DFT results

DFT-HSE06 predicts that CaIrAl4Si2 [P4/mmm] (+3.6% shear strain between [100] and [001]) has a density of states within about 0.2 eV of the Fermi level of 0.142 states/eV per atom. r2SCANh gives CsTmS2 [R-3m] (+2% biaxial strain in the (0001) plane) a largest spin moment on one atom of 1.822 μB. DFT-r2SCAN predicts that SbInF6 [R-3] (biaxially strained by -1.5% in the (0001) plane) (remark: doubtful) has a mean electron mass of 0.60 electron masses. DFT-PBEsol gives AlHfTaO6 [P42nm] an energy of formation of -3.2 eV per atom. DFT-PBEsol predicts that TaAu3 [I4/mmm] has an elastic constant C13 of 198.7 GPa, an elastic constant C33 of 244.1 GPa, an elastic constant C44 of 108.4 GPa, a Poisson's ratio (Hill average) of 0.375, a longitudinal speed of sound in a polycrystal of 3.884 km/s and a transverse speed of sound in a polycrystal of 1.734 km/s. DFT-HSE06 predicts that CdHfN2 [I41/amd] has a calculated smallest direct gap of 2.776 eV. r2SCAN+rVV10+SOC gives WCr10 [C2/m] (biaxially strained by +1% in the (010) plane) a density of states within about 0.4 eV of the Fermi level of 0.668 states/eV per atom. PET-OMAD-S (machine-learned potential) predicts that WTiSi2C4 [P3m1] (P3m1 atomic arrangement with 30% mixed pairs) has a bulk modulus of 203 GPa.